With r2SCAN+rVV10, we obtain for a free-standing (010) film of 6 cation layers cut from monoclinic (P21/c) Hf0.5Zr0.5O2 (Hf and Zr in alternate planes, with 2 HCl taken up on each face per 27 Å² cell) (remark: not checked against measurements) a longitudinal surface stress along the 5.11 Å edge of the surface cell (negative if compressive) of -3.23 N/m, a τ_⊥ (surface stress normal to the 5.11 Å cell edge, tension positive) of -2.52 N/m and a magnitude of the surface stress f_xy (x along the 5.11 Å cell edge) of 0.53 N/m.